Simulation summary

With r2SCAN, we obtain for InBSb2 (space group P-4m2) (uniaxially strained by +3% along [001], zero transverse strain) (remark: doubtful) a density of states N(E) averaged over approximately EF ± 0.2 eV of 0.096 states/eV per atom. With PW91+SOC, we obtain for bcc Mo (at p = 3 GPa) a density of states N(E) averaged over approximately EF ± 0.2 eV of 0.621 states/eV per atom and a mean carrier speed at the Fermi energy of 7.945 10⁵ m/s.